Simulation summary

r²SCAN gives the (001) face of Ti2La5O12 [No. 12] (top layer half a plane of La, then 2 O) an outward relaxation of surface La atoms relative to the slab center of -0.43 Å.
r²SCAN gives the (100) surface of Cu3AsSe2S2 [C2] (ending in half a plane of Cu over SeS) an outward relaxation of surface Cu atoms relative to the slab center of -1.09 Å.
r²SCAN predicts that the (100) face of MnWTa4 [No. 123] (top layer half a plane of Ta2W, then Ta2Mn) has an outward relaxation of surface Ta atoms relative to the slab center of -0.33 Å and an outward relaxation of surface W atoms relative to the slab center of -0.18 Å.
r²SCAN gives the (210) face of CuMgP [No. 62] (top layer P, then Mg) an outward relaxation of surface P atoms relative to the slab center of 0.03 Å.
r²SCAN+U predicts that the (001) face of NiAgF3 [No. 63] (top layer half a plane of AgF, then F) has an outward relaxation of surface Ag atoms relative to the slab center of -0.26 Å and an outward relaxation of surface F atoms relative to the slab center of -0.04 Å.
r²SCAN+rVV10 gives the (11-1) face of Ge5Te4Se [No. 12] (top layer half a plane of Se, then Ge) an outward relaxation of surface Se atoms relative to the slab center of -0.24 Å.
r²SCAN predicts that the (10-10) surface of IrSb [P63/mmc] (ending in Sb over 2 Ir) has an outward relaxation of surface Sb atoms relative to the slab center of -0.11 Å.
r²SCAN predicts that the (13-1) surface of AgPtF5 [C2/c] (ending in half a plane of F over F, half a plane of F and F) has an outward relaxation of surface F atoms relative to the slab center of -0.07 Å.
r²SCAN gives the (112) face of ZnLa2BaS5 [No. 140] (top layer half a plane of Zn2S2, then S) an outward relaxation of surface Zn atoms relative to the slab center of -0.49 Å and an outward relaxation of surface S atoms relative to the slab center of -0.23 Å.
r²SCAN gives the (100) face of C15 Pt2Sr (top layer half a plane of Pt, then Sr) an outward relaxation of surface Pt atoms relative to the slab center of -0.24 Å.
r²SCAN gives the (01-12) face of Chevrel-phase Mo6SnSe8 (top layer Se, then half a plane of Se and Mo) an outward relaxation of surface Se atoms relative to the slab center of 0.10 Å.
r²SCAN+rVV10 gives the (010) face of ZnHg2Se3 [No. 9] (top layer Se, then HgZnSe) an outward relaxation of surface Se atoms relative to the slab center of 0.17 Å.